Calculated properties

MS1 gives Sn substituting for Ir in Cr3Ir (Pm-3n) (12.5% Sn) a density of states within about 0.4 eV of the Fermi energy of 1.172 states/eV per atom.